First-principles data

| crystal | space group | system | functional | remark | result | expt. |
|---|---|---|---|---|---|---|
| Cr3Se4 | - | sheet | PW91 | - | magnetic moment 1.43 μB per atom | - |
| SnSi<sub>3</sub>C<sub>2</sub>Ge<sub>2</sub> | Cmm2 | - | rev-vdW-DF2 | doubtful: it includes the strain energy of another functional's geometry | formation energy 0.38 eV per atom | - |
| WTeSe | - | sheet | HSE06 hybrid DFT | - | ionization energy 5.13 eV | - |
| BaCaTi2O6 | P4mm | - | MACE-MPA-0 (machine-learned potential) | - | bulk modulus 81 GPa | - |
| CdZnTe2 | R3m | -3.6% biaxial strain in the (0001) plane | PET-OMat-S (machine-learned potential) | - | volume 31.3 Å³ per atom | - |
| fluorite-type CoSi2 | Fm-3m | - | vdW-DF2 | without LO-TO splitting | highest zone-center phonon 308 cm⁻¹ | - |
| CuGeSe2 | P4mm | - | rVV10 | - | volume 23.2 Å³ per atom | - |
| Zn<sub>9</sub>Fe<sub>6</sub>SmCa<sub>2</sub> | P6/mmm | - | DFT (PBE) | - | formation energy -0.02 eV per atom | - |
| Rb2AgMnF6 | Fm-3m | - | optB86b-vdW | - | magnetic moment 0.40 μB per atom | - |
| 2H-SiC | - | ε<sub>biax</sub> = -0.75% in the (0001) plane | r2SCAN meta-GGA | - | electron effective mass 0.35 electron masses | unstrained SiC (alpha, wurtzite, P63mc): electron mass = 0.6 m_e (300 K) |
| SiZrSnS<sub>6</sub> | P3m1 | - | SCAN | - | calculated band gap 0.00 eV | - |
| Zn<sub>3</sub>Ba<sub>2</sub>As<sub>2</sub>O<sub>2</sub> | I4/mmm | - | DFT (PBEsol) | - | volume 18.6 Å³ per atom | - |